{"formula": "Cu₂SbTe", "sg": "No. 14", "xc": "r2SCAN meta-GGA", "calculated band gap [eV]": 0.0}
{"formula": "Ba₂PbTeO₆", "sg": "No. 87", "xc": "HSE06 hybrid DFT", "calculated band gap [eV]": 3.0}
{"formula": "bismuth oxysulfide (Bi₂O₂S)", "sg": "No. 62", "xc": "r²SCAN+rVV10", "calculated band gap [eV]": 1.2}
{"formula": "LiMgTaO4", "sg": "Cmcm", "xc": "HSE06 hybrid DFT", "calculated band gap [eV]": 5.9}